DFT results

CaZn2Sn2 (space group C2/m, no. 12) by r2SCAN => elastic modulus c44 24.2 GPa, elastic modulus c55 29.7 GPa, elastic modulus c66 43.1 GPa, elastic modulus c15 9.3 GPa, elastic modulus c25 -5.6 GPa, elastic modulus c35 -8.3 GPa
Sr2Pd3GaSi4 (space group P-4m2, no. 115) by r2SCAN => reflectance at 450 nm 50 %, reflectance at 550 nm 50 %, reflectance at 633 nm 54 %, reflectance at 650 nm 55 %
Pb5Te4S (space group R-3m, no. 166) by r²SCAN+rVV10 => electron effective mass m* 0.19 mₑ
MgPt2B (space group P6222, no. 180) by r2SCAN => abs. cross section per particle volume (small sphere in water, 400–700 nm) 20 μm²/μm³, abs. cross section per particle volume (small sphere in water, 700–1350 nm) 6.5 μm²/μm³
CsAgBr2 (space group Cmcm, no. 63) by r²SCAN+rVV10 => incompressibility 22 GPa
MgRhPtIn (space group F-43m) by r2SCAN => reflectance dip wavelength 500 nm, reflectance R(λ_dip) 40 %
Ca2GeB2O7 (space group P-421m) by r2SCAN => ab-plane hole mass 8.4 mₑ, hole mass parallel to the c-axis 7.6 mₑ
Ti3Zn2Al4 (space group C2/m, no. 12) by r2SCAN => interband contribution to ε2 at 0.5 eV 33, interband contribution to ε2 at 0.75 eV 33, interband contribution to ε2 at 1 eV 30, interband contribution to ε2 at 1.25 eV 25, interband contribution to ε2 at 1.5 eV 20, interband contribution to ε2 at 2 eV 14